DFT results

r2SCAN+rVV10 gives neutral antisite germanium on the nickel sublattice (next to 4 Ge, 4 Pt and 2 Si) in Ni2Pt2SiGe3 (space group Pm, #6) (32-atom cell, from the pure elements) (remark: doubtful: it includes the strain energy of another functional's geometry) an E_f of 2.47 eV.
DFT (LDA) gives the (11-20) surface of Hg4ZnS5 (space group R3m) (6.2 Å film) (remark: doubtful: it includes the strain energy of another functional's geometry) a surface energy per unit area of 0.39 J/m2.